{"compound": "hexagonal WO3", "space_group": "P6/mmm", "system": "+2% biaxial strain in the (11-20) plane", "method": "HSE06 hybrid DFT", "remark": "doubtful", "mh* (harmonic average over directions) [m0]": 1.834}
{"compound": "Tl2SeCl4Br2", "space_group": "I4/mmm", "method": "SCAN", "mh* (harmonic average over directions) [m0]": 2.866}
{"compound": "C12H10As2Te2", "space_group": "#1", "method": "rVV10", "remark": "doubtful: it relaxed to a cell whose proportions differ from the given one's by over 8%", "mh* (harmonic average over directions) [m0]": 0.953}
{"compound": "C3H3BrN2O3", "space_group": "#11", "system": "+1% (001) biaxial strain", "method": "HISS", "remark": "doubtful", "mh* (harmonic average over directions) [m0]": 2.679}
{"compound": "Ag3TlTiS4", "space_group": "P-43m", "method": "DFT (PBEsol)", "mh* (harmonic average over directions) [m0]": 0.682, "GH [GPa]": 7.33, "polycrystalline Young's modulus (Hill) [GPa]": 20.83, "stiffness matrix element C11 [GPa]": 68.20, "stiffness matrix element C12 [GPa]": 31.75}
{"compound": "tetragonal PbTiO3", "space_group": "#99", "system": "+2.25% shear deformation between [110] and [001]", "method": "r2SCAN+SOC", "mh* (harmonic average over directions) [m0]": 0.544, "E_strain [meV per atom]": 1.045, "σ_shear [GPa]": 1.124}
{"compound": "C2H6Hg2O6Te2", "space_group": "#15", "system": "at 6 GPa", "method": "r2SCAN+D3(BJ)", "mh* (harmonic average over directions) [m0]": 1.220}
{"compound": "C18H12N4", "space_group": "#2", "system": "+3% (001) biaxial strain", "method": "r2SCAN+rVV10", "remark": "doubtful", "mh* (harmonic average over directions) [m0]": 1.180}
{"compound": "C12H10Cl2ZnN2O4", "space_group": "P-1", "system": "on the lattice of C12H10Cl2HgN2O4", "method": "vdW-DF-cx", "mh* (harmonic average over directions) [m0]": 3.986}
{"compound": "cesium telluride Cs2Te3", "space_group": "#36", "system": "uniaxially strained by -1% along [100]", "method": "DFT (PBEsol)", "mh* (harmonic average over directions) [m0]": 0.561, "E_strain [meV per atom]": 0.336, "uniaxial stress (+ tensile, − compressive) [GPa]": -0.252}
{"compound": "C4H10N12O8", "space_group": "#15", "method": "PBEsol+D3(BJ)", "remark": "doubtful: the k-points may have missed a band edge, or a crossing of bands", "mh* (harmonic average over directions) [m0]": 2.518}
{"compound": "FeN3O3Br", "space_group": "P63mc", "system": "at 3 GPa", "method": "vdW-DF-C09", "remark": "doubtful", "mh* (harmonic average over directions) [m0]": 2.737}